Calculated properties

eta-carbide CCr3Nb3, Ti at the Nb position (Ti_Nb), 1 in 12 by r²SCAN -> substitutional energy -0.21 eV
HfSn4Se10 (C2/m), As substituting for Se (site 4 of 5), 1 in 20 by r2SCAN+rVV10 (remark: doubtful: it includes the strain energy of another functional's geometry) -> substitutional energy 1.76 eV
hexagonal Mo2STe3 (No. 187), Fe at the Mo position (Fe_Mo) (site 1 of 3), 1 in 12 by rVV10 -> substitutional energy 2.37 eV
hexagonal URhAl intermetallic (No. 189), Ni at the Rh position (Ni_Rh) (next to 6 Al and 3 U), 1 in 9 by GGA-PBEsol -> substitutional energy 0.84 eV